- CaF2 [Fm-3m], Na on Ca's site next to Na on Ca's site, in its lowest form at each charge: DD-r²SCAN (remark: the spin is unsure; the supercell may bias an open shell's anisotropy; not checked against measurements) slope of the formation energy with tensile biaxial strain in the (001) plane (charge 0, minimum over orientations) -92 meV/%, slope of the formation energy with tensile biaxial strain in the (001) plane (charge 0, maximum over orientations) 3 meV/%, slope of the formation energy with tensile strain under uniaxial stress along [110] (charge 0, minimum over orientations) -45 meV/%, slope of the formation energy with tensile strain under uniaxial stress along [110] (charge 0, maximum over orientations) 3 meV/%
- wurtzite aluminum nitride [P63mc], O-Y pair (O_{N}–Y_{Al}), charge 0, spin 1/2, about C1 symmetry, nucleus: Al with 4 N at 1.87 to 1.90 Å, 3.09 Å from the atom with the most spin: HSE06 (remark: this charge is never the stable one) quadrupole coupling eQVzz/h of ²⁷Al 1.99 MHz, field-gradient asymmetry η 0.36, net spin on the atom (in its Voronoi cell) 0.011 electrons, net s spin on the atom (in its PAW sphere) 0.003 electrons, net p spin on the atom (in its PAW sphere) 0.003 electrons, net d spin on the atom (in its PAW sphere) 0.001 electrons